Computed values

We ran LAK + Boltzmann transport with a constant mean free path on the bismuth palladium oxide BiPd<sub>2</sub>O<sub>4</sub> in P-1, no. 2 (r2SCAN-relaxed structure, a < b < c) (remark: the same calculation in r2SCAN missed its lab check; it has a gap, or nearly one, in some functional, so may be no metal; a component's sign depends on the scattering that is assumed; so anisotropic that a polycrystal's value can lie far from the mean) and found that its direction-averaged ordinary low-field Hall coefficient R<sub>H</sub> at 295 K (negative for electrons) is -35.1 ×10⁻¹⁰ m³/C.
We ran RPBE on r2SCAN+rVV10 geometries on Ta/1H-MoS<sub>2</sub> monolayer with one upper-face S monovacancy (one Ta atom, no substrate) (remark: the same calculation in r2SCAN+rVV10 missed its lab check; a lower state that displaces an atom of the sheet isn't counted) and found that its binding energy at the global-minimum site with respect to the free atom, positive if bound is 5.28 eV and its ΔE at the most stable site, relative to an adatom on the defect-free sheet is -2.97 eV.
We ran r2SCAN with semicore states on a Zn atom (bonded to 4 O at 1.91 to 2.25 Å) in amorphous InGaZnO<sub>4</sub> quenched at 270 K/ps (pristine structure from quench run 7) (remark: such values missed their lab check; a learned potential made the glass) and found that its C_Q (e²qQ/h) of ⁶⁷Zn is -29.0 MHz.
We ran ωB97X-D3(BJ) on gaseous Nb(NtBu)Cl2⁺ (singlet, cation of: (tert-butylimido)dichloroniobium) and found that its distance between Nb and N is 1.689 Å, its centre-to-ligand Nb–Cl distance is 2.232 Å, its Cl–Nb–Cl angle is 110 ° and its Cl-Nb-N bond angle is 104 °.
We ran PBEsol ΔSCF on r2SCAN+rVV10 geometries on a C atom (bonded to 2 H, and to 3 Rh of the surface) of intact adsorbed CH2 on bare Rh(111) surface (surface concentration Γ = 1.01 nm⁻²) (remark: at best metastable, as a reacted form is lower) and found that its C 1s core-level binding energy relative to E<sub>F</sub> (calibrated against one experimental peak) is 283.86 eV.
We ran r2SCAN on r2SCAN+rVV10 geometries on an Al atom (bonded to 3 C, and to O of the surface) of intact adsorbed AlEt3 on CH<sub>3</sub>-terminated amorphous SiO<sub>2</sub> (4.1 Si-CH<sub>3</sub> nm⁻²) (surface concentration Γ = 0.69 nm⁻²) (remark: one small patch, and a learned potential made the glass; at best metastable, as a reacted form is lower) and found that its ground-state QTAIM charge of Al is 2.29 e, its Q<sub>Bader</sub> of Al (final state, incl. core-hole charge) is 2.32 e and its screening electrons gained by the adsorbate with the core hole (Bader count, which overstates charge transfer) is 0.12.
When Co on Ni's site in MnP-type NiSi in Pnma is calculated with DFT-PBEsol (remark: not checked against measurements), the hydrostatic strain-induced shift in formation energy at ΔV/V = -1.5% is -12 meV, the hydrostatic strain-induced shift in formation energy at ΔV/V = +1.5% is 12 meV, the change in defect formation energy at -2% biaxial strain in the (001) plane is -74 meV, the change in defect formation energy at +2% biaxial strain in the (001) plane is 57 meV, the change in defect formation energy at -1% strain under uniaxial stress along [100] is -1 meV and the change in defect formation energy at +1% strain under uniaxial stress along [100] is 2 meV.
We ran r2SCAN+rVV10 on HfCl4 adsorbed on hydroxylated monoclinic ZrO2(-111), with 2.3 terminal OH, 2.3 bridging OH and 2.3 H2O per nm² (coverage 0.75 per nm², intact) (remark: a bond of the surface opens) and found that its deformation energy of the substrate is 2.02 eV, its ΔE<sub>def</sub> of the adsorbate is 2.04 eV, its interaction term of the adsorption energy, with adsorbate and surface in their deformed geometries is -6.97 eV, its E<sub>ads</sub>,nl (nonlocal dispersion part of the adsorption energy) is -0.65 eV, its adsorption-induced change in zero-point energy is 0.03 eV and its highest adsorbate harmonic frequency is 340 1/cm.
When H transfer from adsorbed N<sub>2</sub>H<sub>4</sub> to the surface, leaving adsorbed NH<sub>2</sub>NH, on Ir(111) already bearing 1.2 MeCp ligands per square nanometer (in-plane cell area 1.61 nm²) is calculated with RPBE//rev-vdW-DF2 (remark: not checked against measurements), the energy change of the surface reaction, each species adsorbed on its own is 0.13 eV.
When a substitutional Ti dopant in diamond cubic Si (charge -1, spin 1/2, about D2d symmetry, nucleus: Si with 4 Si at 2.36 Å, 6.66 Å from the atom with the most spin, mean of 8 alike) is calculated with PBEsol on HSE06 geometries (remark: sensitive to the k-mesh; rough, as it's sensitive to the k-mesh; the isotropic part lacks core polarization), the ²⁹Si isotropic hf coupling (A<sub>xx</sub> + A<sub>yy</sub> + A<sub>zz</sub>)/3 is -8.59 MHz and the b(²⁹Si) (A∥ = a + 2b) is -0.07 MHz.
We ran rev-vdW-DF2//r2SCAN+rVV10 on the reaction CH3* + H* → CH4(g) (recombinative desorption) at two bonded surface atoms (Ga-CH3 and N-H) on otherwise clean GaN(10-10) under +3.0% in-plane strain (A = 1.40 nm² per surface cell) (remark: not checked against measurements) and found that its reaction energy to the separated products is 1.44 eV, its E<sub>rxn</sub>, adsorbed final state, no desorption is 1.25 eV and its product desorption energy is 0.18 eV.
We ran ωB97M-V//PBE0-D3(BJ) on gaseous FeI (remark: a ground state's spin is unsure) and found that its energy of the sextet relative to the quartet is 25.1 kJ/mol.
When an O atom (bonded to 1 Ga and 3 Zn; 3.58 Å from the defect) at an O vacancy (charge 0; the missing O was bonded to 1 Ga and 2 Zn; nearest metals Ga at 1.6 Å, Zn at 1.6 Å, Zn at 1.7 Å, Zn at 3.2 Å and Ga at 3.3 Å) in amorphous Ga-Zn oxide (Ga:Zn = 1:5) is calculated with LAK on r2SCAN geometries (remark: such values missed their lab check; a learned potential made the glass), the ¹⁷O quadrupole coupling constant (C_Q) is 3.81 MHz.
When Zr on the Li site in ferroelectric LiTaO<sub>3</sub> is calculated with DFT-r2SCAN, the nearest-neighbor Zr-O distance (charge state +3) is 2.04 Å, the magnitude of the Zr displacement from its lattice site for defect charge +3 is 0.08 Å, the nearest-neighbor Zr-O distance (charge state +2) is 2.04 Å, the magnitude of the Zr displacement from its lattice site for defect charge +2 is 0.13 Å, the nearest-neighbor Zr-O distance (charge state +1) is 2.09 Å and the magnitude of the Zr displacement from its lattice site for defect charge +1 is 0.22 Å.
We ran RPBE + harmonic transition-state theory on rescaled rev-vdW-DF2 geometries and vibrations on nitrogen ingress at the Al/Ir-terminated (110) face of IrAl (nitrogen at 2.0 atoms per nm², moving from its lowest energy minimum at depths up to 2.15 Å to its lowest at depths of 2.15 to 4.3 Å) (remark: not checked against measurements) and found that its log10 k (k in s⁻¹) at 200 °C is 1.5, its log10 k (k in s⁻¹) at 300 °C is 3.5 and its log10 k (k in s⁻¹) at 400 °C is 4.9.
We ran LAK on r2SCAN geometries on a Ga atom (bonded to 4 O at 1.82 to 1.88 Å) in Ga<sub>2</sub>O<sub>3</sub> in the amorphous state (pristine structure from quench run 3) (remark: such values missed their lab check; a learned potential made the glass) and found that its ⁷¹Ga quadrupolar coupling constant C_Q is 23.4 MHz.
When the clean Pt(111) surface after uptake of 15.0 Br atoms/nm² (surface area of 0.80 nm² per cell) is calculated with r2SCAN+rVV10 (remark: a rebuilt layer, which a real surface needn't reach; r2SCAN+rVV10's magnetism here may be an artefact), the average Bader atomic charge before the modification, for lifted surface Pt bonded to 6 of the added Br is -0.06 e and the post-modification mean Bader charge, lifted surface Pt bonded to 6 added Br is 0.59 e.
When perovskite SrTiO3 with 1 Hf for Ti in 4 formula units ((001) film at -1% biaxial strain, space group P4, pseudocubic axes a ≤ b) is calculated with r2SCAN+rVV10 (remark: not checked against measurements; functionals give different space groups; for one orientation of the dopants), the lattice parameter a is 3.906 Å, the cell length b is 3.906 Å, the unit-cell dimension c is 4.003 Å, the volume per formula unit is 61.08 Å^3 and the average bond angle at the anions bridging octahedra is 169.8 °.
When an unsupported 8-cation-layer Hf<sub>0.5</sub>Zr<sub>0.5</sub>O<sub>2</sub> (110) slab cleaved from the monoclinic P21/c phase (Hf/Zr alternating plane by plane, ε<sub>xx</sub> = ε<sub>yy</sub> = +3%, unpassivated) is calculated with r2SCAN+rVV10 (remark: not checked against measurements; the k-mesh can miss a band edge), the IP (average of both sides) is 6.12 eV, the electron affinity averaged over both surfaces is 1.94 eV and the theoretical bandgap (counting any surface states) is 4.19 eV.
We ran B2GP-PLYP-D3(BJ)//ωB97X-D3(BJ) on the gas-phase dissociative ionization e⁻ + IrCp(CO)(py) → Ir(CO)(py) + Cp⁺ + 2 e⁻ (py: pyridine) (remark: not checked against measurements) and found that its E<sub>th</sub> (thermochemical, 0 K) is 11.48 eV.
We ran r2SCAN + transition-state theory on oxygen vacancy in amorphous mixed Ga–Zn oxide, metal ratio Ga:Zn = 2:1 (sample #1, 168 atoms) (remark: a learned potential made the glass; not checked against measurements) and found that its E<sub>a</sub> of defect diffusion in charge state +2, 100–400 °C is 1.90 eV and its log10 D<sub>0</sub> (cm²/s), q = +2, 100–400 °C is -1.4.
When the reaction Ca-O + H2O → Ca-OH + H-O of one molecule with one Ca-O bond in CaMgSi<sub>2</sub>O<sub>6</sub> in the amorphous state (one typical site: 2.27 Å bond, attacked Ca with 6 O neighbors, leaving O with 1 Si and 2 Ca neighbors, angles to the bond 117° and 135°) is calculated with transition-state theory on r2SCAN+rVV10 (remark: not checked against measurements; a learned potential made the glass; other bonds change too; includes the molecule's move from another atom, where it may react more easily; the attacked bond doesn't fully break; no tunnelling or back reaction), the log10(A/s⁻¹) at 25 °C (ZPE term included in A) is 13.5, the log10(A/s⁻¹) at 400 °C (ZPE term included in A) is 13.4 and the log10(A/s⁻¹) at 900 °C (ZPE term included in A) is 13.5.
We ran r2SCAN ΔSCF on r2SCAN+rVV10 geometries on a surface Ti atom (bonded to 5 N, and to N of the adsorbate; 0.1 Å below the adsorbate-free surface's top heavy atom) beside intact adsorbed BuNH2 on clean TiN(100) slab (surface concentration Γ = 0.86 nm⁻²) (remark: its lab check passed, but had no case like this) and found that its Ti 2p3/2 chemical shift referenced to the substrate's own Ti 2p3/2 line is 0.16 eV, its initial-state part of BE(Ti 2p3/2) − BE(substrate Ti 2p3/2) is 0.24 eV and its Ti 2p3/2 core-level shift from the substrate line (final-state part only) is -0.08 eV.
We ran ωB97M-V/SMD//B3LYP-D4 on hydrolysis of the Si–N bond in the silicon nitride cluster model Si(NH<sub>2</sub>)<sub>3</sub>-NH<sub>2</sub> by water in aqueous solution (pure water, 3 explicit water molecules added, associative alternative to the lowest pathway identified) (remark: this method missed its lab check; ωB97M-V's Si-N barriers are far below those from measured etch rates) and found that its effective activation Gibbs energy at 25 °C (maximum rise above the lowest preceding minimum, reactants included) is 77.1 kJ mol⁻¹.
When gaseous [Zn(OMe)2]2 is calculated with PBE0-D3(BJ), the molecular dipole moment is 0.08 D, the HOMO energy level is -7.00 eV, the theoretical energy difference between the LUMO and the HOMO is 5.94 eV, the ZPVE is 437.7 kJ mol⁻¹, the S⦵(298 K) is 576 J/(mol K) and the harmonic wavenumber of the strongest infrared band is 1119 1/cm.
We ran harmonic transition-state theory on rev-vdW-DF2 on the reaction Mo(N(CH3)2)4* → Mo(N(CH3)2)3* + N(CH3)2* on Mo(110) (remark: this method missed its lab check on barriers) and found that its log10(k<sub>1</sub>/s⁻¹), forward step, T = 200 °C is 12.4, its log10(k<sub>1</sub>/s⁻¹), forward step, T = 300 °C is 12.5, its log10(k<sub>1</sub>/s⁻¹), forward step, T = 400 °C is 12.6, its log10 of the site-normalized backward rate constant in s⁻¹ at unit coverages, 300 °C is -2.4 and its log10 of the reactive sticking probability at 300 °C is 0.0.
We ran PBEsol on r2SCAN geometries on Tl on Si's site at the single Shockley stacking fault (4,2) on (0001) in SiC in P63mc (6H polytype, Zhdanov numbers counted towards the Si face, charge -1) (remark: not checked against measurements) and found that its dopant segregation energy at the site closest to the fault plane, taken from the side of the polar fault with the lower dopant energy, negative values meaning segregation is favored is 0.012 eV and its minimum segregation energy over sites near the planar fault, for the side of the polar fault on which the defect has the lower energy, negative if bound to the fault is -0.044 eV.
We ran transition-state theory on rev-vdW-DF2//r2SCAN+rVV10 (no better than guessing on published processes) on the initial uptake of RuO4 after the inhibitor CF3COOH (100 Pa; a full layer wherever it stays) on clean Ru(0001) vs. amorphous SiO<sub>2</sub> with 4.1 OH/nm² (precursor pressure of 10 Pa) (remark: this method missed its lab check on sticking probabilities; first steps on ideal surfaces, not a film's selectivity; one patch of a glass that a learned potential made; the limits are for a further step that takes 1 s or no time; the slab has a lower form; this approach missed its lab check on selectivity) and found that its minimum log10 ratio of the uptake rate on Ru(0001) to that on SiO<sub>2</sub> at 150 °C is -28.0 and its upper limit of log10 of the uptake rate on Ru(0001) over that on SiO<sub>2</sub> at 150 °C is -15.5.
We ran DFT-PBEsol on Sb on the Ti site in B1 TiC (remark: not checked against measurements) and found that its relaxation volume ΔV<sub>rel</sub> is 6.0 Å^3, its dE_f/dε for biaxial strain in the (001) plane, tension positive is -157 meV/% and its dE_f/dε (uniaxial stress ∥ [100], tensile ε > 0) is -64 meV/%.
When the nickel nitride Ni<sub>3</sub>N in P6<sub>3</sub>22, no. 182 (crystal structure from r2SCAN) is calculated with DFT-HSE06, the ballistic-limit conductance per cross-sectional area, current crossing the (0001) plane is 0.687 ×10¹⁵ S/m², the ballistic-limit conductance per cross-sectional area, current crossing the (10-10) plane is 0.429 ×10¹⁵ S/m², the ballistic-limit conductance per cross-sectional area, current crossing the (11-20) plane is 0.427 ×10¹⁵ S/m² and the ballistic-limit conductance per cross-sectional area, current crossing the (10-11) plane is 0.552 ×10¹⁵ S/m².
When the gas-phase dissociation Ir(MeCp)(CO)2⁺ → Ir(CO)2⁺ + MeCp is calculated with ωB97M-V//ωB97X-D3(BJ) (remark: not checked against measurements; a ground state's spin is unsure), the energy of dissociation at 0 K is 5.31 eV.
When bis(ethylbenzene)molybdenum adsorbed on a full inhibitor layer of ethanol (bound by EtOH + OH* → C2H5O* + H2O; 5.4 per nm²) on amorphous Al<sub>2</sub>O<sub>3</sub> film surface with an areal OH density of 7.2/nm² (A = 1.11 nm² per cell) is calculated with transition-state theory on rev-vdW-DF2//r2SCAN+rVV10 (remark: not checked against measurements; crowded by its periodic images; one patch of a glass that a learned potential made; the slab has a lower form; with estimated vibrations), the log10(k<sub>des</sub>/s⁻¹) for molecular desorption at 150 °C is 11.9.